FeRuPt$_{4}$ in Cmmm by AM05 (remark: doubtful: it includes the strain energy of another functional's geometry) -> formation energy referenced to the I4/mmm phases of RuPt$_{2}$ and FePt$_{2}$ 9.798 meV per atom